DFT results

* titanium iridium oxide TiIrO4, (100)-oriented film, film thickness ca. 10 Å, Miller indices {110} in the underlying tetragonal lattice, S substitution at the outermost O positions: vdW-DF-C09 density of states N(E) averaged over approximately EF ± 0.2 eV 0.611 states/eV per atom
* ordered W0.8Mo0.2 [C2/m, #12], (100) surface, 12.9 Å thin film: LDA WF 4.1 eV
* TaNbO5 [Pm], neutral O vacancy (site 5 of 5), 28-atom cell, from the pure elements: GGA-PBEsol formation enthalpy 6.0 eV
* Cd6S3TeSe2 [P31m, #157]: GGA-PBE average volume per atom 29 A^3/atom
* platinum sulfide PtS2 [P-3m1, #164], isolated sheet, 4 layers thick: optB88-vdW me* 0.36 mₑ
* NaCl-type BaSe, (110) surface, 9.4 Å thin film: HSE06@PBE CBM depth below vacuum 1.7 eV; vs measured: BaSe (cubic, Fm-3m): electron affinity = 0.95 eV (298 K)
* ordered In0.5Ga0.25Al0.25As [Pmm2, #25]: PET-OMat-S (machine-learned potential) incompressibility 54 GPa
* TiRuO4 [P-421m], neutral O vacancy (next to 2 Ru and 1 Ti), 24-atom cell: r²SCAN density of states N(E) averaged over approximately EF ± 0.4 eV 0.444 states/eV per atom
* double perovskite Ba2MnMoO6 [Fm-3m]: r²SCAN (remark: doubtful) density of states N(E) averaged over approximately EF ± 0.4 eV 0.103 states/eV per atom
* Hf3ZrGa2 [Fmm2]: PET-OMAD-S (machine-learned potential) arithmetic mean of the Voigt and Reuss shear moduli 56.09 GPa, aggregate Young's modulus Y (VRH) 143.7 GPa, frequency of the highest optical mode at Γ in the computed cell 231.5 cm⁻¹, Zr2Ga–Hf2Ga mixing energy (I4/mcm endmembers as reference) -0.179 meV per atom, Poisson's ratio from the Hill-averaged bulk and shear moduli 0.281, speed of sound (longitudinal, polycrystalline) 4.092 km s⁻¹
* intermetallic TaW3 [Cmmm, #65], (010) surface, 4.5 Å thin film: vdW-DF-C09 WF 4.5 eV
* 4H-NbSe2 [P-6m2, #187], I_Se defect (site 2 of 4), substitution level 1/24: PBE+D3(BJ) substitutional energy -0.1 eV